Calculated properties

- tetragonal PbZn₄S₃Se₂ [No. 119]: WC (remark: doubtful: it includes the strain energy of another functional's geometry) E_form -0.62 eV/atom
- tetragonal MnNiSi₄ [No. 123]: WC (remark: doubtful: it includes the strain energy of another functional's geometry) E_form -0.33 eV/atom